Simulation summary

## AlN(101̄0) surface terminated by one NH₂ per top-layer Al and one H per top-layer N, reaction N-H* + Sn(NMe2)4 → N-Sn(NMe2)3* + HNMe2 (first ligand exchange), slab model with a 0.93 nm² lateral cell
r2SCAN+rVV10 results
remark: not checked against measurements
E_ads before reaction (negative = bound): -0.87 eV
reaction energy from separated reactants to separated products: -0.51 eV
energy of the separated products relative to the separated reactants, at the best site found: -0.83 eV
pre-desorption reaction energy, from separated reactants to adsorbed products: -0.66 eV
desorption energy of the volatile product: 0.15 eV